Calculated properties

AgKRbH3 (space group #11) / r2SCAN / electron mass parallel to the b-axis 0.30 mₑ / effective mass of electrons at an angle of 5° to the crystallographic a axis 0.65 mₑ / electron mass 5° off the ab-plane normal 1.7 mₑ
CaFeTeO6 (space group P312) / r2SCAN+U / in-plane electron effective mass m*ab 2.6 mₑ / electron effective mass along c 3.9 mₑ
C12H12CoN10O2 (space group Aea2) / r2SCAN+rVV10 / electron mass parallel to the b-axis 5.0 mₑ / me* along a 7.6 mₑ / electron effective mass along c 38 mₑ
BaSrZnN2 (space group I4mm) / r2SCAN / in-plane electron effective mass m*ab 1.3 mₑ / electron effective mass along c 0.38 mₑ